Simulation summary

an isolated pair of neutral Hf and Tl atoms, lowest electronic state found / scalar-relativistic r2SCAN / energy gap between the two lowest electronic configurations found at 1.1 Å: 0.26 eV / energy gap between the two lowest electronic configurations found at 1.2 Å: 0.48 eV / energy gap between the two lowest electronic configurations found at 1.3 Å: 0.51 eV / energy gap between the two lowest electronic configurations found at 1.4 Å: 0.36 eV / energy gap between the two lowest electronic configurations found at 1.5 Å: 0.12 eV / energy gap between the two lowest electronic configurations found at 1.6 Å: 0.02 eV